formula  symmetry  case  theory  remark  result
Cu3MoTe4  P-43m  substitutional phosphorus on the tellurium site, substituted fraction x = 1/16  SG4  -  ΔE_sub -0.34 eV
ZnMg2SSe2  Cmc2_1  (100) surface, d_slab = 18.5 Å  DFT-PBEsol  -  calculated VBM–CBM gap 2.50 eV
SrBiSe2F  P4/nmm  -  r²SCAN+D4  -  calculated Eg (direct) 0.857 eV
Ba4Zn6TlGaSn8  I-42m  -  DFT-HSE06  -  N(E) within ~0.4 eV of EF 0.223 states/eV per atom; excess enthalpy over a mechanical mixture of P-4m2 Ba2Zn3GaSn4 and P-4m2 Ba2Zn3TlSn4 -2.427 meV atom⁻¹
Al3Sc5N8  P4mm  neutral aluminum vacancy (site 2 of 2), 32-site supercell, all Δμ = 0 relative to the elemental phases  DFT (LDA)  doubtful: it includes the strain energy of another functional's geometry  ΔEf 7.73 eV
Zn2HgCdSe4  P1  substitutional copper on the zinc site (site 2 of 2), substituted fraction x = 1/8  DFT-HSE06  -  calculated max. energy gap near EF 1.162 eV; calculated highest occupied to lowest unoccupied eigenvalue gap 0.000 eV
MgZn5S5Se  P3m1  P substituting for Se, 1 in 4  PBEsol+D3(BJ)  doubtful: the moment doesn't fit the electron count, so bands are partly filled on this k-mesh  net spin magnetization integrated over the cell 0.555 μB; highest spin moment of any atom 0.217 μB
InSc5YN7  R3m  neutral nitrogen vacancy (site 2 of 7), 42-site supercell, all Δμ = 0 relative to the elemental phases  DFT-r2SCAN  -  ΔEf 4.07 eV
LaNiAgSi2  P4/nmm  -  N12  -  N(E) within ~0.4 eV of EF 0.414 states/eV per atom
antifluorite magnesium germanide  -  (111) surface, d_slab = 11.0 Å  DFT-PBEsol  -  surface formation energy 0.65 J/m2
SnHf2Se6  C2/m  -  HSE06+D3  -  calculated Eg (direct) 1.474 eV
InBi3Se6  Cmc2_1  -  DFT-r2SCAN  doubtful  conduction-band effective mass 0.28 m_0
AlCuIrRu  P4mm  -  vdW-DF-cx  -  N(E) within ~0.2 eV of EF 0.865 states/eV per atom; average electron speed at the Fermi level 2.732 10⁵ m/s
Al4Ga2P3As3  P3m1  substitutional beryllium on the aluminum site (site 4 of 4), substituted fraction x = 1/16  DFT-r2SCAN  -  lattice parameter a 3.911 Å; c 19.39 Å; average nearest-neighbor distance at the 4-coordinate dopant site 2.258 Å; relative variation of the volume per atom -1.095 %
In2Rb4S5  P-1  substitutional nitrogen on the sulfur site (site 3 of 5), x_N = 5%  DFT-PBEsol  -  calculated highest occupied to lowest unoccupied eigenvalue gap 0.510 eV
BiSc2SbTe6  Cm  freestanding sheet, 1 layer thick  HSE06+D3  -  calculated VBM–CBM gap 1.32 eV